formula; symmetry; method; density of electronic states g(E) within roughly 0.4 eV on either side of the Fermi level [states/eV per atom]
Nb2Ni; P4/nmm; vdW-DF3-opt2; 0.910